Computed values

* ordered InAs₀.₂Sb₀.₈ (I4̄): PBEsol compression modulus 45 GPa
* VTi₂Si₂C₅ (P3m1), -1.5% (112̄0) biaxial strain: AM05 calculated electronic band gap 0.00 eV
* rutile WO2 (P42/mnm): r2SCAN N(E) within ~0.2 eV of E_F 0.296 states/eV per atom
* BaMgAsH (P4/nmm): PBEsol+D3 average volume per atom 21.7 Å³ per atom
* PbSnMgSe3 (Imm2): r2SCAN E_form -0.80 eV per atom
* CrIr₃ (P6₃/mmc), uniaxial strain ∥ [0001]: +0.75%: LDA net magnetic moment μ 0.00 μB/atom
* In₄Al₂P₃Sb₂As (R3), -2.25% (101̄0) biaxial strain: evGW@r²SCAN calculated minimum direct band gap 0.483 eV
* BaPbGe₂O₆ (Fm3̄m), lattice fixed to that of SrPbGe₂O₆: MACE-MPA-0 (machine-learned potential) Hill-averaged shear modulus G_H 109.8 GPa, Hill-averaged Young's modulus 277.9 GPa, C11 286.0 GPa, C12 153.8 GPa, C44 154.2 GPa, ν (Hill average) 0.266
* 2H-barium nickel trioxide, +2% biaxial (112̄0) strain at constant perpendicular cell length: PBEsol direction-averaged hole mass m_h (harmonic mean) 2.109 m0, total energy per atom referenced to zero strain 6.956 meV per atom, direction-averaged in-plane stress σ_ip (positive for tension) 4.491 GPa
* cubic antiperovskite Ba₃SnO, +1.5% (001) biaxial strain: BLYP calculated electronic band gap 0.00 eV
* C₁₀H₁₄MgN₄O₈ (P1̄), -0.75% (001) biaxial strain: HSE06+D3 distance from H to its farthest first-shell neighbor 1.083 Å
* ordered BaAl₁.₅In₀.₅O₄ (P3), lattice fixed to that of Ba₂Al₃GaO₈: PBEsol calculated electronic band gap 2.94 eV
* C8H8BrNO2 (P21), at 1 GPa: HSE06+D3(BJ) calculated minimum direct band gap 3.567 eV
* TiIrGe (Pnma): TM average volume per atom 15.1 Å³ per atom
* Hf₃Pd₄Si₄ (Immm), lattice fixed to that of Nb₃Pd₄Si₄: rVV10 (remark: doubtful: the average over energy may be far from the value at the Fermi level itself, and can even change the other way) N(E) within ~0.4 eV of E_F 0.337 states/eV per atom
* Ba₃Au₂P₄ (C2/m): HISS (remark: doubtful) N(E) within ~0.2 eV of E_F 0.298 states/eV per atom
* CaTcF₆ (P312): PBEsol calculated electronic band gap 0.00 eV
* NiAs-type niobium(II) sulfide (P6₃/mmc): PBEsol C13 147.0 GPa, C33 381.6 GPa, C44 189.6 GPa, ν (Hill average) 0.266, speed of sound (longitudinal, polycrystalline) 7.107 km/s, aggregate shear-wave velocity V_S 4.012 km/s
* K4Au2PBi (Amm2), +2% uniaxial strain along [100]: PBEsol average volume per atom 31.6 Å³ per atom
* V₃Co (Pm3̄n), uniaxial strain ∥ [110]: +3%: PBEsol average volume per atom 12.2 Å³ per atom
* Ni2CuSe6 (C2/m): mBEEF (remark: doubtful: it includes the strain energy of another functional's geometry) E_form -0.09 eV per atom
* ordered Al₀.₂₅In₀.₇₅Br₃ (C2), +0.8% (100) biaxial strain: sX-LDA calculated electronic band gap 3.46 eV
* WMo (Cmm2), +3% biaxial strain in the (001) plane: r2SCAN average volume per atom 16.4 Å³ per atom
* Hf₂PtTe₆ (R3̄): rev-vdW-DF2 E_form -0.58 eV per atom